Calculated properties

W3VS5Se3 (space group No. 156), neutral H interstitial, 36-atom cell, chemical potentials of the pure elements; DFT (LDA) (remark: doubtful: it includes the strain energy of another functional's geometry); defect formation energy -0.61 eV
SbTeBr (space group No. 156); DSH; computed band gap 1.40 eV
Dy2Pd2Cd (space group No. 127); DFT (LDA); density of states within about 0.2 eV of the Fermi level 6.843 states/eV per atom; spin polarisation near the Fermi level -92.53 %; largest spin moment on one atom 4.674 μB
TiSi5C6 (space group No. 146), neutral C vacancy (site 1 of 4), 48-atom cell, chemical potentials of the pure elements; DFT (LDA) (remark: doubtful: it includes the strain energy of another functional's geometry); defect formation energy 2.44 eV